Computed values

Q: What does GGA-PBEsol give for randomly placed Ge atoms on Al sites in Al (Fm-3m) (12.0 per 100 lattice sites)?
A: The RMS atomic displacement from lattice sites is 0.04 Å and the largest principal strain against the perfect crystal at equal volume, in any cell, uncertain by up to 2 points is 1.5 %.

Q: What does GGA-PBEsol give for randomly distributed substitutional P on Al sites in NiAl (Pm-3m, cubic) (6.1 defects per 100 lattice sites, i.e. 12% of the Al sublattice)?
A: The RMS atomic displacement from lattice sites is 0.13 Å and the largest principal strain against the perfect crystal at equal volume, in any cell, uncertain by up to 2 points is 0.5 %.